Q: What does PBE give for a (010)-oriented β-tungsten diphosphide surface (5.6 Å thick film)?
A: The surface energy σ is 1.35 J/m^2.

Q: What does HSE06+D3(BJ)-ATM give for La2O2Se in P-3m1?
A: The calculated max. energy gap near E$_{F}$ is 3.402 eV and the calculated highest occupied to lowest unoccupied eigenvalue gap is 3.402 eV.

Task: estimate the LDA result for zirconium at the tantalum position (Zr$_{Ta}$) in Ta$_{2}$NbN$_{3}$ in R32, no. 155 (substituted fraction x = 1/8).
Answer: calculated highest occupied to lowest unoccupied eigenvalue gap 0.000 eV

Task: estimate the LDA result for a 2D sheet of 1T-tin disulfide (number of layers: 1).
Answer: electron affinity 5.53 eV
As measured, SnS2 (P-3m1) has an electron affinity of 4.16 eV (single crystal, 300 K, slight surface contamination, possible band bending, XPS and IPES).

Q: What does revPBE give for a (010)-oriented HfVO$_{4}$ surface in Cmmm, no. 65 (10.0 Å thick film) (remark: doubtful)?
A: The spin polarization near the Fermi level is 100 %.

Q: What does r2SCAN give for a (11$\bar{2}$0)-oriented Al$_{2}$CS surface in P3m1, no. 156 (6.9 Å thick film)?
A: The ionization potential is 5.04 eV.

Q: What does PET-MAD-S 1.6 (machine-learned potential) give for a (11$\bar{2}$0)-oriented ordered MgS$_{0.5}$Se$_{0.25}$Te$_{0.25}$ surface in P3m1, no. 156 (8.4 Å thick film)?
A: The surface energy σ is 0.43 J/m^2.

Q: What does LDA give for the (10-10) surface of Mg3SSe2 in P-3m1 (9.8 Å film)?
A: The ionization potential is 4.48 eV.

Q: What does CHGNet 0.3.0 (machine-learned potential) give for a (111)-oriented 3C-silver surface (11.7 Å thick film)?
A: The surface energy σ is 0.48 J/m^2.
In experiments on Ag (Fm-3m), the mean surface energy is 1.13 J/m² (solid-vapor).

Q: What does r2SCANh give for a neutral missing phosphorus atom (v$_{P}$) (site 5 of 6) in ordered In$_{0.5}$Ga$_{1.5}$BP$_{3}$ in P3m1, no. 156 (calculated in a cell of 36 atoms) (remark: doubtful)?
A: The total spin magnetic moment of the cell is 0.500 Bohr magnetons and the largest on-site spin moment is 0.136 Bohr magnetons.

Q: What does PBE give for a neutral missing lanthanum atom (v$_{La}$) in La$_{2}$Pd$_{5}$Au$_{5}$ in P$\bar{3}$m1, no. 164 (calculated in a cell of 36 atoms)?
A: The average outward movement of the atoms coordinating the defect site is -0.037 Å and the largest atomic shift in the host crystal is 0.595 Å.

Task: estimate the PBEsol result for a (110)-oriented InPb$_{4}$Te$_{5}$ surface in I4/mmm, no. 139 (12.8 Å thick film).
Answer: surface energy σ 0.22 J/m^2